Simulation summary

crystal & space group & system & measured & method & remark & result \\
\hline
CsNaLiSb & R3m & - & - & PET-OMAD-S+D3(BJ) (machine-learned potential) & - & ΔH$_f$ -0.46 eV atom⁻¹ \\
triclinic Ag$_2$ZnSiS$_2$TeSe & P1, #1 & - & - & mBJ & - & electron effective mass 0.24 mₑ \\
tetragonal MgZnO$_2$ & P-4m2, #115 & -2% (001) biaxial strain & Mg0.5Zn0.5O (alloy): band gap 4.5 eV (film) & SCAN & - & theoretical energy band gap 2.15 eV \\
In4SbAs5 & Imm2 & - & - & SG4 & - & mean atomic volume 29.2 Å^3/atom \\
WMoRh2 & Pmmm & - & - & PET-OMat-S (machine-learned potential) & - & mean atomic volume 14.8 Å^3/atom \\
cubic NbCo$_2$Zn & Fm-3m, #225 & +1.2% (001) biaxial strain & - & HSE06 & - & theoretical energy band gap 0.00 eV \\
monoclinic InAlTe$_3$ & P2$_1$/m, #11 & applied [010]–[001] shear of +2.4% & - & HSE06+D3 & - & theoretical energy band gap 1.12 eV \\
rock-salt CdS & Fm-3m & +1% uniaxial strain along [110] & unstrained CdS (P63mc): electron mobility 0.034 m²/(V s), or 340 cm²/(V s) (300 K, intrinsic) & PBEsol on HSE06 bands + SOC & doubtful: the k-mesh, or the interpolation on it, may be too coarse & directionally averaged electron mobility at room temperature 190.2 cm²/Vs; electron mobility along the stress direction at room temperature 203.8 cm²/Vs; μ$_n$ (⊥ stress, avg., 300 K) 183.4 cm²/Vs \\
monoclinic B$_4$N$_2$AsP & Pm, #6 & under 4.5 GPa & - & GFN1-xTB (tight binding) & - & mean atomic volume 9.0 Å^3/atom \\
YNi2In4 & I4/mmm & - & - & PBEsol & - & ΔH$_f$ -0.09 eV atom⁻¹ \\
rhombohedral MgCrH$_6$ & R-3, #148 & - & - & MS-PBEl & - & magnetization M 0.29 μB/atom \\
trigonal NbMo$_3$Se$_7$Te & P3m1, #156 & under 4.5 GPa & - & r2SCAN+D3(BJ) & - & mean atomic volume 19.8 Å^3/atom \\
Cu4Mg2SiGeS8 & Pm & - & - & HISS & - & theoretical energy band gap 3.17 eV \\
GaBi & P4/nmm & - & - & HSE06 & doubtful: it includes the strain energy of another functional's geometry & ΔH$_f$ 0.04 eV atom⁻¹ \\
ScCuSnS3 & P21/m & - & - & SevenNet-l3i5 (machine-learned potential) & - & mean atomic volume 20.0 Å^3/atom \\
W & Pm-3n & - & - & HSEsol+SOC & - & electronic DOS in a window of about ±0.2 eV centered on the Fermi energy 0.261 states/eV per atom \\